First-principles data

| Compound | Symmetry | Case | Theory | Remark | Result |
|---|---|---|---|---|---|
| Ti4Ir2N3 | #164 | - | r2SCAN meta-GGA | - | magnetization M 0.0 μB/atom |
| Nd3AsSe3 | R3c | - | r2SCAN+rVV10 | - | shear modulus of elasticity 43 GPa; Young's modulus 109 GPa |
| FePtP6 | #201 | He in an interstitial position | r2SCAN meta-GGA | in a cell of 32 atoms | binding energy E_b of one inserted He atom -0.17 eV; volume occupied by a single inserted He atom 0.3 Å3 |
| Ag4Hg4V3O12(AsO4) | #6 | - | r2SCAN meta-GGA | - | atomic volume 14 A^3/atom |